Simulation summary

Compound	System	Functional	Remark	Onset of the O K-edge absorption (where the cross-section reaches 0.25 Mb) [eV]	Centroid of the O K-edge absorption (over 528 to 548 eV) [eV]	Peak energy of the O K-edge absorption (the only peak) [eV]
a-GaZnO (Ga:Zn = 5:1)	O atom (neighbours Ga at 1.81 Å (which has 4 O), Ga at 1.88 Å (4 O), Ga at 1.88 Å (5 O)), defect-free, quenched sample 5, 1 eV broadening, energy scale calibrated to ZnO's measured peak	r²SCAN with a full core hole	such values missed their lab check; a learned potential made the glass	533.16	539.13	536.2